monoclinic NbO2(OCN) (space group P21/m) by rev-vdW-DF2 -> volume 15 Å³/atom